NaLiY2Se4 (space group Cm) by GGA-PBEsol -> electron effective mass m* 0.43 mₑ
orthorhombic HfSi<sub>2</sub>V<sub>2</sub> (space group Pbcm) by GGA-PBE -> a-axis length 7.646 Å, unit-cell edge length b 7.666 Å, lattice parameter c 5.106 Å
tetragonal GaSb (space group P4/mmm) by GGA-PBE -> average volume per atom 25.2 Å3/atom
cubic KO<sub>6</sub>ScTi<sub>2</sub> (space group Fm-3m) by LDA (VWN) -> electron effective mass m* 0.54 mₑ